Simulation summary

We ran RPBE on bcc W Σ5 (210)[001] symmetrical tilt grain boundary with Al impurity (one solute per 0.90 nm² of boundary area) (remark: the same calculation in r2SCAN missed its lab check) and found that its lowest segregation energy, referenced to a substitutional site in bulk W (negative values favour segregation) is -0.82 eV.